Formula; Symmetry; Case; Functional; Remark; Electron effective mass [m_e]; measured
tetragonal Mg2SnZnO4; I4mm; -; PBEsol; -; 0.31; -
GaTe; -; nanosheet, in-plane uniaxial ε = +3%, ⊥ shortest lattice translation; r2SCAN; -; 0.27; -
monoclinic ordered Hf0.6Zr0.4S2; C2/m; [010] axis strained uniaxially by +2%; PBE+D3(BJ); -; 0.60; -
rhombohedral LiBiO3; R-3c; -; mBJ; -; 0.70; -
tetragonal perovskite BaTiO3; -; +3% (100) biaxial strain; LDA; -; 0.59; BaTiO3 (P4mm): electron mass 6.5 m_e (n-type)
rock-salt CaS; Fm-3m; +1.5% biaxial strain in the (001) plane; WC; doubtful; 0.43; -
monoclinic HgZn5Te6; Cm; -; PBEsol; -; 0.06; -
monoclinic YScTa2O8; P2; -0.8% (001) biaxial strain; PBE; doubtful; 1.70; -
YScInN3; I4mm; -; LDA; doubtful; 0.29; -
KScTi2O6; Pmm2; -; LAK; doubtful; 1.54; -
hexagonal CO2; P6222; -; PBEsol; -; 1.17; -
trigonal Na2SO; P31m; -; PBE; -; 0.49; -
SnPtS2Se2; C2/m; -; revTPSS; doubtful; 0.46; -
rhombohedral LaGaO3; R-3c; +1.5% uniaxial deformation along [0001], cell otherwise fixed; LDA; -; 0.46; -
AlZr2NbO8; I-4; -1% uniaxial strain along [001]; PBEsol; -; 1.32; -
tetragonal Ga4Al2P3Sb3; P-4m2; [110] axis strained uniaxially by -1.2%; PBE; doubtful: the gap is so narrow that the bands may be inverted; 0.05; -